Simulation summary

Q: What does HSE06 give for Co_Si in 4H-silicon carbide (P63mc, no. 186) (4H polytype, charge -1, spin 2, on the hexagonal site of Si, about Cs symmetry, nucleus: C with 3 Si at 1.84 to 1.85 Å and 1 Co at 2.00 Å, 2.0 Å from the atom with the most spin) (remark: the ground state is unsure)?
A: The isotropic HFCC for ¹³C is 9.72 MHz, the b(¹³C) (where A∥ = a + 2b) is 3.59 MHz, the atomic spin population (Voronoi partitioning) is 0.160 electrons, the net s-electron spin within the atom's projector augmented-wave sphere is 0.007 electrons and the l = 1 component of the spin population in the atom's PAW sphere is 0.073 electrons.